Calculated properties

r²SCAN run on CdZn4S5 in R3m finished: formation energy = -0.9 eV atom⁻¹